{"compound": "t-ZrO2:Sr (P42/nmc) with 3.12% Sr on the cation sublattice and 1.56% charge-compensating V_O on the O sublattice", "system": "coherent with the (111) plane of the polar phase at +2% biaxial strain, in its own most stable orientation, one SQS supercell (Zr31SrO63)", "method": "GGA-PBEsol", "remark": "not checked against measurements; the tetragonal cell is distorted, and is tetragonal only on average", "orientationally averaged ε_∞": 5.45}
{"compound": "Si(100)-(2×1) with the dangling bond of each dimer atom saturated by H", "system": "gain peak (mostly the rock of CH3 bonded to N; the lower in wavenumber of 2 such) in the infrared difference spectrum (after less before, reacting groups only, field normal to the surface, 20 cm-1 line width) of the step Si-H* + Hf(NEtMe)4 → Si-NEtMe* + HfH(NEtMe)3, cell area 1.2 nm²", "method": "r²SCAN+rVV10", "remark": "not checked against measurements; this method's intensities are noisy on Si and Ge, and weak ones by twofold or more; the product may have lower forms", "increase in I_IR per cell, reported as one line of the same peak amplitude [km/mol]": 1.1}
{"compound": "substrate-free Hf0.5Zr0.5O2 film with a thickness of 8 cation layers, cut parallel to the (110) plane of the polar Pca21 crystal", "system": "alternating hafnium and zirconium planes, polar along c, strained -1.5% in both in-plane directions, both faces bare", "method": "r²SCAN+rVV10", "remark": "not checked against measurements", "E_surf (mean of both faces, relative to the equally strained crystal) [J/m²]": 2.05, "E_rel (ref. bulk m-phase, P21/c, at zero strain) [meV per cation]": 633.0, "relative energy of the identically strained bulk counterpart (unstrained monoclinic P21/c bulk taken as zero) [meV per cation]": 61.1, "abs. face-to-face vacuum-level offset [eV]": 0.00}
{"compound": "the gas-phase dissociative ionization e⁻ + GaMe(OAc) → Ga(OAc)⁺ + CH3 + 2 e⁻", "method": "B2GP-PLYP-D3(BJ)//ωB97X-D3(BJ)", "remark": "not checked against measurements", "E_th (thermochemical, 0 K) [eV]": 9.93}
{"compound": "beta-Si3N4", "space_group": "P63/m", "system": "B on Si's site next to B on Si's site, charge -1, spin 1/2, about Cs symmetry, nucleus: Si with 4 N at 1.73 to 1.81 Å, 1.81 Å from the atom with the most spin", "method": "DD-PBE0 on HSE06 geometries", "remark": "the isotropic part lacks core polarization", "²⁹Si a_iso [MHz]": 34.4, "anisotropic ²⁹Si hyperfine constant b (A∥ = a + 2b) [MHz]": -0.62}
{"compound": "m-HfO2 (space group P21/c) with substitutional Al at 3.12% and Gd at 3.12% of cation sites plus charge-compensating vacancies at 1.56% of O sites", "system": "stress-free, Hf30AlGdO63 SQS supercell, one configuration", "method": "r2SCAN meta-GGA", "mean strain-clamped static permittivity, electronic plus ionic": 17.8, "lowest principal low-frequency permittivity at constant strain, electronic plus ionic": 15.2, "intermediate principal component of the static permittivity tensor (clamped)": 18.8, "largest principal static relative permittivity ε^S": 19.4}
{"compound": "cubic platinum", "space_group": "Fm-3m", "system": "F_i, most stable position, F coordination: 4 Pt", "method": "r2SCAN meta-GGA", "remark": "run without spin, though r2SCAN would give the crystal moments", "Bader charge on F [e]": -0.61, "V_Bader(F) [Å3]": 7.5}
{"compound": "hydroxylated beta-Ga2O3 (010) surface with 5.8 terminal and 5.8 bridging OH groups per square nanometre", "system": "reaction O-H* + ZnMe2 → O-ZnMe* + CH4 (first ligand exchange), 1.37 nm² surface cell", "method": "transition-state theory on rev-vdW-DF2//r²SCAN+rVV10", "remark": "r2SCAN+rVV10 missed its lab check on barriers", "log rate (base 10, s⁻¹ per free site) with the gas at 1 Torr as the initial state, at 100 °C": 4.1, "log rate (base 10, s⁻¹ per free site) with the gas at 1 Torr as the initial state, at 200 °C": 3.5, "log rate (base 10, s⁻¹ per free site) with the gas at 1 Torr as the initial state, at 300 °C": 3.2, "log rate (base 10, s⁻¹ per free site) with the gas at 1 Torr as the initial state, at 400 °C": 3.0, "log10 of the rate coefficient in s⁻¹ for crossing the barrier out of the adsorbed state at 100 °C": 9.1, "log10 of the rate coefficient in s⁻¹ for crossing the barrier out of the adsorbed state at 200 °C": 10.0}
{"compound": "YAuAl", "space_group": "Pnma", "system": "r2SCAN structure, axes b < a < c", "method": "r²SCAN+SOC + Boltzmann transport with a constant mean free path", "remark": "not checked against measurements", "transverse ordinary magnetoresistance Δρ/ρ_0 (three-axis mean, B × mean free path = 100 T·nm) [%]": 2.8, "transverse ordinary magnetoresistance Δρ/ρ_0 (three-axis mean, B × mean free path = 1000 T·nm) [%]": 76, "longitudinal orbital MR (three-axis average, field × mean free path = 100 T nm) [%]": 0.87, "longitudinal orbital MR (three-axis average, field × mean free path = 1000 T nm) [%]": 16}
{"compound": "α-cristobalite SiO2(101) with 4.9 Si-H per nm²", "system": "reaction Si-H* + MoOCl4 → Si-(MoOCl4·H)*, 1.63 nm² cell", "method": "optB88-vdW//r²SCAN+rVV10", "remark": "r2SCAN+rVV10 missed its lab check on barriers", "energy barrier with respect to the adsorbed state [eV]": 1.33, "saddle-point energy relative to the isolated reactants [eV]": 0.70}
{"compound": "Al-substituting Ag at the [001] symmetric tilt Σ5 (310) grain boundary in CsCl-type RuAl", "system": "one segregated atom for every 0.84 nm² of boundary", "method": "RPBE", "remark": "not checked against measurements", "Rice-Wang change in work of separation per solute atom, solute left in its as-cleaved position (negative if embrittling) [eV]": -0.28}
{"compound": "the gas-phase dissociation SnF4(AsH3) → SnF4 + AsH3", "method": "ωB97M-V//ωB97X-D3(BJ)", "remark": "not checked against measurements", "dissociation energy at 0 K [eV]": 0.42}
{"compound": "m-zirconium(IV) oxide", "system": "F_O, 4e Wyckoff site, 3 Zr + 1 O neighbours, mean distance 2.21 Å, most favourable growth conditions, Δμ_F = -4.97 eV and Δμ_O = -5.42 eV relative to the elemental phases", "method": "r²SCAN with HSE06 band edges", "remark": "not checked against measurements", "defect formation energy of the +1 charge state for E_F at the valence band edge [eV]": -4.26, "formation energy (E_F = E_g/2) [eV]": -1.66}
{"compound": "reaction chain-C6* → 2 CCC* on Al/Co-terminated CoAl(110)", "system": "chain-C6: a chain of bare carbon atoms", "method": "optB88-vdW//rev-vdW-DF2", "remark": "not checked against measurements; the program warned about an electronic state", "energy change of the surface reaction, each species adsorbed on its own [eV]": 0.19}
{"compound": "initially bare Ru(0001), after adsorbing 15.9 Br per nm²", "system": "reaction HBr(g) → Br(surface) + 1/2 H2(g), 0.76 nm² cell", "method": "rev-vdW-DF2//r²SCAN+rVV10", "remark": "r2SCAN+rVV10 missed its lab check; a rebuilt layer, which a real surface needn't reach", "integral reaction energy at this coverage, averaged from zero coverage [eV]": -0.64}
{"compound": "reaction Ti(N(CH3)2)2(NH2)Cl* → Ti(N(CH3)2)2(HCl)(NH)* on N/Ti-terminated TiN(100)", "method": "optB88-vdW//rev-vdW-DF2", "remark": "this method puts whole depositions too far uphill", "energy change of the surface reaction, each species adsorbed on its own [eV]": 2.53}
{"compound": "Sn occupying a single Si vacancy 3.5 Å below the δ-Ni2Si(100) surface with Ni termination", "system": "b < a < c setting", "method": "RPBE on rescaled rev-vdW-DF2 geometries", "remark": "the same calculation in rev-vdW-DF2 missed its lab check on pure metals; the clean slab may be magnetic", "ΔE_sub for host + α-Sn(s) → Sn-substituted host + Si(s) [eV]": 1.74}
{"compound": "indium gallium oxide (amorphous, 1 In per 2 Ga)", "system": "Ga atom (neighbours O at 1.83, 1.91, 1.99, 2.02 and 2.11 Å; nearest metal Ga at 2.98 Å; 2.09 Å from the defect) at an O vacancy (charge +1; the missing O was bonded to 1 In and 3 Ga; nearest metals In at 2.0 Å, Ga at 2.1 Å, Ga at 2.2 Å, Ga at 2.4 Å and Ga at 3.1 Å)", "method": "HSE06 on r²SCAN geometries", "remark": "a learned potential made the glass; this form is never the stable one in HSE06", "s-like net spin within the atom's PAW radius [electrons]": 0.010, "p component of the local spin magnetization in the PAW sphere [electrons]": 0.009, "local d spin magnetization in the PAW sphere [electrons]": 0.002}
{"compound": "complex formed between CH3CH2OH and Si(NH2)(OSiH3)3 in the gas phase before they react to yield NH3 and Si(OSiH3)3(OCH2CH3)", "system": "singlet; second reactant: a molecular model of an amino group on oxide; surface modeled: silicon oxynitride", "method": "ωB97M-V//ωB97X-D3(BJ)", "remark": "not checked against measurements", "H − H(separated reactants) at 298 K [kJ mol⁻¹]": -33.2}
{"compound": "single gas-phase pair of neutral He and B atoms", "system": "positive sign corresponds to δ+ on B, lowest electronic state obtained", "method": "scalar-relativistic r²SCAN", "dipole moment at R = 0.6 Å [D]": -1.37, "dipole moment at R = 0.7 Å [D]": -1.53, "dipole moment at R = 0.8 Å [D]": -1.62, "dipole moment at R = 0.9 Å [D]": -1.66, "dipole moment at R = 1 Å [D]": -3.37, "dipole moment at R = 1.1 Å [D]": -3.10}
{"compound": "amorphous InGaZnO4", "system": "Zn atom (neighbours O at 1.96, 1.96 and 2.04 Å; H at 1.63 Å; nearest metal Zn at 2.96 Å; 1.63 Å from the defect) at interstitial H (charge -1; as H on metal; nearest metals Zn at 1.6 Å, Zn at 1.7 Å, In at 3.2 Å, In at 3.2 Å and Ga at 3.3 Å)", "method": "r2SCAN meta-GGA", "remark": "such values missed their lab check; a learned potential made the glass; usually not the lowest form at this charge; the sign means little, as η is near 1", "nuclear quadrupole coupling constant C_Q of ⁶⁷Zn [MHz]": 13.5, "electric field gradient asymmetry parameter": 0.92}
{"compound": "the gas-phase reaction BH3(PMe3) → BH3 + PMe3", "method": "CCSD(T)//PBE0-D3(BJ)", "bond dissociation energy at 298 K (as an enthalpy) [kJ mol⁻¹]": 156.2}
{"compound": "an O vacancy near the interface of amorphous SiO2 on amorphous InGaZnO4", "system": "3.2 Å into the amorphous SiO2 from interface 1, at a site bonded to 2 Si", "method": "r2SCAN meta-GGA", "remark": "one site in one model; a metastable level in HSE06; the same calculation in HSE06 missed its lab check", "+1/0 CTL referenced to the VBM of amorphous InGaZnO4 [eV]": 0.30}
{"compound": "interstitial H near the Al2O3/Al0.25Ga0.75N(0001) interface", "system": "1.2 Å into the amorphous Al2O3 from interface 1, the Ga face, (0001), of Al0.25Ga0.75N against Al2O3, bonded to 1 O at charge +1, bonded to 1 Al at charge -1, Fermi level at the VBM of Al0.25Ga0.75N, against H2 molecules", "method": "HSE06 hybrid DFT", "remark": "one site in one model; not checked against measurements", "E_form(q = +1) [eV]": -2.34}